Computed values

WMo2Ge4Si2 [C2/m] was studied in PBE (remark: doubtful: it includes the strain energy of another functional's geometry), where its formation energy per atom equals -0.17 eV per atom.
Within MACE-MPA-0 (machine-learned potential), Hf2GeSiO8 [I-4] is found to have a Voigt–Reuss–Hill shear modulus of 96.49 GPa, a Hill Young's modulus EH of 253.0 GPa, an elastic stiffness coefficient c11 of 411.2 GPa, an elastic stiffness coefficient c12 of 168.2 GPa, an elastic stiffness coefficient c13 of 140.2 GPa and an elastic stiffness coefficient c33 of 312.1 GPa.
The (110) surface of L10 CoPt [P4/mmm] (7.5 Å film) was studied in PBE, where its workfunction equals 4.90 eV.
Within r²SCAN, Ga3PAs2 [P3m1] is found to have a calculated largest gap near EF of 1.034 eV and a calculated energy separation between the highest filled and lowest empty states of 1.034 eV.